DFT results

Compound, System, Theory, Remark, Result
the reactant complex of the gas-phase ligand exchange ScBr3 + BCl3 → ScBr2Cl + BBrCl2, singlet, PBE0-D3(BJ)//ωB97X-D3(BJ), not checked against measurements, enthalpy at 298 K relative to the separated reactants -54.1 kJ/mol
amorphous In-Zn oxide (In:Zn = 5:1), "O atom (bonded to 4 In; 3.17 Å from the defect) at an O vacancy with one H 2.3 Å away (charge -1; as H on metal; the missing O was bonded to 1 In and 2 Zn; the metals nearest to the vacant site are Zn at 1.5 Å, Zn at 1.6 Å, In at 1.8 Å, In at 3.0 Å and In at 3.7 Å)", DFT (r2SCAN), "such values missed their lab check; a learned potential made the glass; it may ionize in a larger cell; metals trap two of the electrons, and in HSE06 such forms are almost never as stable as charge +1", quadrupole coupling C_Q of ¹⁷O 1.78 MHz; field-gradient asymmetry η 0.52
"AlN(0001), with three F for every four top Al atoms", "surface Al atom (bonded to F and 3 N; 1.7 Å below the adsorbate-free surface's top heavy atom; one of 3 alike) beside intact adsorbed aniline, coverage 1.00 per nm²", PBEsol ΔSCF on r2SCAN+rVV10 geometries, "its lab check passed, but had no case like this; the slab has an unscreened polarization field; the slab's own field lowers the top's lines by roughly 0.55 eV against the substrate's; its calibration, in a metal, may not carry over; a bond of the surface opens", "core-level Al 2p3/2 binding energy (from the vacuum level of the adsorbate-free surface, calibrated to one measured line) 79.54 eV"
bare (10-10) facet of hexagonal wurtzite ZnO, "surface Zn atom (bonded to 3 O, and to N of the adsorbate; 0.1 Å above the adsorbate-free surface's top heavy atom; one of 2 alike) beside the adsorbed product of the step N2H4 → NHNH2* + H* (N2H4 dissociates at a bond to H), adsorption density 0.75 nm⁻²", r2SCAN ΔSCF on r2SCAN+rVV10 geometries, the product may have lower forms, core-level Zn 2p3/2 binding-energy shift (relative to the substrate's own line) 0.03 eV; initial-state part of the Zn 2p3/2 shift (relative to the substrate's own line) -0.09 eV; final-state (screening) part of the Zn 2p3/2 shift (relative to the substrate's own line) 0.12 eV